Calculated properties

r²SCAN run on Th₃Tl₅ in Cmcm, orthorhombic finished: volume-normalized absorption cross section of a small nanosphere in water (400–700 nm) = 15 μm²/μm³, volume-normalized absorption cross section of a small nanosphere in water (700–1350 nm) = 4.1 μm²/μm³
r²SCAN run on Mn₂NbAl in P4/mmm, tetragonal finished: volume-normalized absorption cross section of a small nanosphere in water (400–700 nm) = 12 μm²/μm³, volume-normalized absorption cross section of a small nanosphere in water (700–1350 nm) = 5.6 μm²/μm³
r²SCAN run on NiCu3 in P63/mmc finished: volume-normalized absorption cross section of a small nanosphere in water (400–700 nm) = 18 μm²/μm³, volume-normalized absorption cross section of a small nanosphere in water (700–1350 nm) = 4.6 μm²/μm³
r²SCAN run on Hf₄Ni₃Cu in Pmm2, orthorhombic finished: volume-normalized absorption cross section of a small nanosphere in water (400–700 nm) = 16 μm²/μm³, volume-normalized absorption cross section of a small nanosphere in water (700–1350 nm) = 5.1 μm²/μm³
r²SCAN run on CoSn₄ in Fdd2, orthorhombic finished: volume-normalized absorption cross section of a small nanosphere in water (400–700 nm) = 9.1 μm²/μm³, volume-normalized absorption cross section of a small nanosphere in water (700–1350 nm) = 3.4 μm²/μm³
r2SCAN+rVV10 run on HgSn₃SbP in P2₁/m, monoclinic finished: volume-normalized absorption cross section of a small nanosphere in water (400–700 nm) = 9.6 μm²/μm³, volume-normalized absorption cross section of a small nanosphere in water (700–1350 nm) = 3.2 μm²/μm³
r²SCAN run on TiNb₃N₄ in Pm3̄m, cubic finished: volume-normalized absorption cross section of a small nanosphere in water (400–700 nm) = 31 μm²/μm³, volume-normalized absorption cross section of a small nanosphere in water (700–1350 nm) = 0.83 μm²/μm³
r²SCAN run on ScAgIn in P6̄m2, hexagonal finished: volume-normalized absorption cross section of a small nanosphere in water (400–700 nm) = 20 μm²/μm³, volume-normalized absorption cross section of a small nanosphere in water (700–1350 nm) = 4.3 μm²/μm³
r²SCAN run on Hf₄Ir₃Pd in Pm, monoclinic finished: volume-normalized absorption cross section of a small nanosphere in water (400–700 nm) = 11 μm²/μm³, volume-normalized absorption cross section of a small nanosphere in water (700–1350 nm) = 6.0 μm²/μm³
r²SCAN run on YMgZn10 in Pmmm finished: volume-normalized absorption cross section of a small nanosphere in water (400–700 nm) = 10 μm²/μm³, volume-normalized absorption cross section of a small nanosphere in water (700–1350 nm) = 4.2 μm²/μm³
r²SCAN run on CoPd₂Ag in R3̄m, rhombohedral finished: volume-normalized absorption cross section of a small nanosphere in water (400–700 nm) = 16 μm²/μm³, volume-normalized absorption cross section of a small nanosphere in water (700–1350 nm) = 4.5 μm²/μm³
r²SCAN run on Y₄Rh₂In₅ in P2/m, monoclinic finished: volume-normalized absorption cross section of a small nanosphere in water (400–700 nm) = 21 μm²/μm³, volume-normalized absorption cross section of a small nanosphere in water (700–1350 nm) = 4.4 μm²/μm³
r2SCAN+rVV10 run on La₄AsS₃ in Pm3̄m, cubic finished: volume-normalized absorption cross section of a small nanosphere in water (400–700 nm) = 18 μm²/μm³, volume-normalized absorption cross section of a small nanosphere in water (700–1350 nm) = 29 μm²/μm³
r²SCAN run on Ca₂Sc₂Si₂O in I4/mmm, tetragonal finished: volume-normalized absorption cross section of a small nanosphere in water (400–700 nm) = 15 μm²/μm³, volume-normalized absorption cross section of a small nanosphere in water (700–1350 nm) = 5.0 μm²/μm³
r²SCAN run on Sc6Sn2As in P-62m finished: volume-normalized absorption cross section of a small nanosphere in water (400–700 nm) = 17 μm²/μm³, volume-normalized absorption cross section of a small nanosphere in water (700–1350 nm) = 5.9 μm²/μm³
r²SCAN run on Ti₅Re₄Ga in P4/mmm, tetragonal finished: volume-normalized absorption cross section of a small nanosphere in water (400–700 nm) = 9.6 μm²/μm³, volume-normalized absorption cross section of a small nanosphere in water (700–1350 nm) = 5.6 μm²/μm³
r2SCAN+rVV10 run on V2CSe2 in P-3m1 finished: volume-normalized absorption cross section of a small nanosphere in water (400–700 nm) = 11 μm²/μm³, volume-normalized absorption cross section of a small nanosphere in water (700–1350 nm) = 4.9 μm²/μm³
r²SCAN run on Pd₂Cu₃ in P4/mmm, tetragonal finished: volume-normalized absorption cross section of a small nanosphere in water (400–700 nm) = 20 μm²/μm³, volume-normalized absorption cross section of a small nanosphere in water (700–1350 nm) = 4.4 μm²/μm³
r²SCAN run on Sr₂Pd₂Ag in C2/c, monoclinic finished: volume-normalized absorption cross section of a small nanosphere in water (400–700 nm) = 26 μm²/μm³, volume-normalized absorption cross section of a small nanosphere in water (700–1350 nm) = 8.1 μm²/μm³
r²SCAN run on Ti2Ni3Zn in P4/mmm finished: volume-normalized absorption cross section of a small nanosphere in water (400–700 nm) = 11 μm²/μm³, volume-normalized absorption cross section of a small nanosphere in water (700–1350 nm) = 6.9 μm²/μm³
r²SCAN run on Sc3Ru2Zn in P-3m1 finished: volume-normalized absorption cross section of a small nanosphere in water (400–700 nm) = 16 μm²/μm³, volume-normalized absorption cross section of a small nanosphere in water (700–1350 nm) = 6.3 μm²/μm³
r²SCAN run on LaY₂Ge₄ in Immm, orthorhombic finished: volume-normalized absorption cross section of a small nanosphere in water (400–700 nm) = 14 μm²/μm³, volume-normalized absorption cross section of a small nanosphere in water (700–1350 nm) = 6.1 μm²/μm³
r²SCAN run on CaNiRuGe₂ in I4̄m2, tetragonal finished: volume-normalized absorption cross section of a small nanosphere in water (400–700 nm) = 16 μm²/μm³, volume-normalized absorption cross section of a small nanosphere in water (700–1350 nm) = 6.9 μm²/μm³
r²SCAN run on La₂Pt₄Al₃Ge in P4̄m2, tetragonal finished: volume-normalized absorption cross section of a small nanosphere in water (400–700 nm) = 24 μm²/μm³, volume-normalized absorption cross section of a small nanosphere in water (700–1350 nm) = 5.6 μm²/μm³